Computed values

* m-hafnium dioxide, (In_Hf + Ti_Hf) complex, charge 0, spin 1/2, about C1 symmetry, nucleus: Hf with 7 O at 2.03 to 2.24 Å, 3.94 Å from the atom with the most spin: DD-PBE0 on HSE06 geometries (remark: a lower, rearranged state exists) net unpaired spin inside the atomic Voronoi polyhedron -0.001 electrons